DFT results

We ran r2SCAN meta-GGA on lithium silver zinc fluoride (Li2AgZnF8) (space group Cmmm, #65) and found that its electrons per atom (filled shells, Ag 4d) is 8.7, its band centre from the Fermi level (filled shells, Ag 4d) is -4.82 eV, its electrons per atom (filled shells, Zn 3d) is 9.9, its band centre from the Fermi level (filled shells, Zn 3d) is -3.68 eV, its electrons per atom (filled shells, F 2p) is 5.6 and its band centre from the Fermi level (filled shells, F 2p) is -2.72 eV.
When α-NaOH (space group Cmcm) is calculated with r2SCAN+rVV10, the electron mass within layers is 0.48 m_e, the electron density of states mass is 0.50 m_e, the effective density of conduction states at 300 K is 9e+18 per cm³, the hole mass is 2.2 m_e, the hole mass within layers is 1.6 m_e and the hole density of states mass is 5.4 m_e.
When Au1 Mg1 O6 Se2 (space group C2/m, #12) is calculated with r2SCAN meta-GGA, the energy above hull is 103 meV/atom, the cohesive energy is 3.78 eV/atom, the density is 5.31 g/cm³ and the formation energy with spin-orbit coupling is -1.057 eV/atom.
We ran r2SCAN meta-GGA on the La-Pd-Au compound LaPd5Au2 (space group I4/mmm, #139) and found that its absorption of a small sphere in water (400 to 700 nm) is 16 μm²/μm³ and its absorption of a small sphere in water (700 to 1350 nm) is 3.8 μm²/μm³.
When the Ca-Y-Rh compound CaY4Rh5 (space group P4/mmm, #123) is calculated with r2SCAN meta-GGA, the elastic constant (C11) is 156 GPa, the elastic constant (C12) is 83.1 GPa, the elastic constant (C13) is 74.8 GPa, the elastic constant (C33) is 153 GPa, the elastic constant (C44) is 36.5 GPa and the elastic constant (C66) is 38.5 GPa.
When chromium manganese carbide (Cr2Mn3C2) (space group C2/c, #15) is calculated with r2SCAN meta-GGA, the bulk modulus is 146 GPa.
We ran r2SCAN+rVV10 on C18H30CoN8O10 (space group P-1, #2) and found that its net magnetic moment is 0.04 μB/atom.
When lithium barium holmium telluride (LiBaHoTe3) (space group Cmcm, #63) is calculated with r2SCAN+rVV10, the hole mass (along c) is 0.28 m_e, the hole mass (along a) is 0.81 m_e and the hole mass (along b) is 1.0 m_e.
When actinium tantalum oxide (Ac3TaO7) (space group Cmcm, #63) is calculated with r2SCAN meta-GGA, the mean Bader basin volume (Ac) is 21.6 Å³, the mean Bader basin volume (Ta) is 9.2 Å³ and the mean Bader basin volume (O) is 15.0 Å³.
When the Ti-Zn-In compound Ti2Zn3In3 (space group Pmmm, #47) is calculated with r2SCAN meta-GGA, the elastic constant (C44) is 60.0 GPa, the elastic constant (C55) is 62.2 GPa and the elastic constant (C66) is 64.6 GPa.
We ran r2SCAN+rVV10 on silver gold fluoride (AgAuF5) (space group C2/c, #15) and found that its electron mass (along c) is 0.94 m_e, its electron mass (along b) is 15 m_e and its electron mass (normal to the bc plane) is 21 m_e.
We ran r2SCAN+rVV10 on zinc platinum bromide (Zn2PtBr8) (space group C2/m, #12) and found that its mean Bader charge (Zn) is 1.02 e, its mean Bader charge (Pt) is 0.62 e and its mean Bader charge (Br) is -0.33 e.